Simulation summary

crystal  space group  theory  result
cesium thulium plutonium sulfide Cs3Tm3PuS8  R-3m  r2SCAN+rVV10 shifted to the HSE06 gap  ordinary-ray index of refraction at a wavelength of 589 nm 2.50; refractive index along the c axis at 589 nm 2.14
K3BeZr6Cl15  C2/c  r2SCAN+rVV10  first-neighbor distance r(Be–Zr) 2.30 Å; first-neighbor distance r(Zr–Cl) 2.56 Å; first-neighbor distance r(K–Cl) 3.11 Å
CaBe2Ge2-type ThCo2P2  -  r²SCAN  ⟨q_Bader⟩(Th) 1.85 e; ⟨q_Bader⟩(Co) -0.10 e; ⟨q_Bader⟩(P) -0.82 e
BiCuP2Se6  R-3  r2SCAN+rVV10  conduction-band effective mass 0.24 mₑ
Sc-Mn-Ni compound ScMn2Ni9  P4/mmm  r²SCAN  average interband contribution to Im(ε) in the 800–2500 nm range 37
strontium silver selenide SrAg2Se2  I4/mmm  r²SCAN  first-neighbor distance r(Ag–Se) 2.79 Å; first-neighbor distance r(Sr–Se) 3.32 Å
Mg2Rh5SiP2  P4/mbm  r²SCAN  real relative permittivity (n² − k²) at 633 nm 1.3; imaginary dielectric function ε2(633 nm) 14
yttrium copper sulfide YCuS2  P212121  r2SCAN + spin-orbit coupling  spin-orbit-induced spin splitting in the valence band 1 meV; spin splitting of the conduction band 0.00 meV
HgCl2  Pnma  r2SCAN+rVV10  energy separation between the two highest valence bands 0.00 eV
barium nickel tin antimonide BaNi2SnSb  P4/nmm  r²SCAN  product of resistivity and electron mean free path along the least favourable axis 26.6 ×10⁻¹⁶ Ω m²
Cu3WSe4  P-43m  r²SCAN  g(EF) 0.54 per eV per atom
Yb-Rh-In compound YbRhIn4  Pmma  r²SCAN  Yb 5d PDOS per atom integrated over occupied states 1.7; centroid of the occupied Yb 5d PDOS (EF = 0) -3.26 eV; Yb 4f PDOS per atom integrated over occupied states 13.8; centroid of the occupied Yb 4f PDOS (EF = 0) -0.28 eV; Rh 4d PDOS per atom integrated over occupied states 8.4; centroid of the occupied Rh 4d PDOS (EF = 0) -2.58 eV